Calculated properties

Q: What does HSE06@PBE give for a sheet of Li2TeO3 [C2/c] (1 layer)?
A: The valence band maximum below the vacuum level is 6.48 eV.

Q: What does HSE06@PBE give for WMoS₃Te [P3m1]?
A: The calculated largest energy gap near the Fermi level is 0.991 eV and the calculated occupied-unoccupied gap is 0.991 eV.

Task: estimate the PET-MAD-S 1.6 (machine-learned potential) result for the (112̄0) surface plane of Al₂CS [R3̄m] (4.8-Å-thick slab).
Answer: E_surf 1.82 J m-2

Task: estimate the DFT (PBE) result for the (100) surface plane of CeCu₂Ge₂ [I4/mmm] (4.2-Å-thick slab).
Answer: electron work function 3.99 eV

Task: estimate the r²SCAN+D3(BJ) result for a sheet of Bi2Te2Se [R3m] (1 layer) (remark: doubtful).
Answer: valence band maximum below the vacuum level 6.10 eV

Q: What does r²SCAN+D3(BJ) give for In2SeS [Pm]?
A: The calculated energy band gap is 1.05 eV.

Task: estimate the revPBE result for the (110) surface plane of TiCo₂Mn [Fm3̄m] (8.0-Å-thick slab) (remark: doubtful: it includes the strain energy of another functional's geometry).
Answer: E_surf 2.21 J m-2

Q: What does PET-OMat-S (machine-learned potential) give for Pt₂In₃Al [Cmmm]?
A: The formation energy is -0.55 eV atom⁻¹.

Task: estimate the DFT (PBE) result for Lu3ScS4 [Pm-3m].
Answer: D(E) averaged from about 0.4 eV below to about 0.4 eV above EF 0.490 states/eV per atom

Q: What does DFT (PBEsol) give for the (112̄0) surface plane of In₂CS [R3m] (3.8-Å-thick slab)?
A: The E_surf is 0.73 J m-2.

Task: estimate the DFT (PBEsol) result for the (112̄0) surface plane of TaNbN₂ [P6̄m2] (4.4-Å-thick slab).
Answer: D(E) averaged from about 0.2 eV below to about 0.2 eV above EF 0.830 states/eV per atom

Q: What does DFT (PBE) give for the (110) surface plane of TaRuCoAl [P4mm] (6.6-Å-thick slab)?
A: The mean nearest-neighbour (NN) spacing is 2.546 Å, the distance between the top and bottom atomic planes of the slab is 4.606 Å and the min. internuclear distance is 2.428 Å.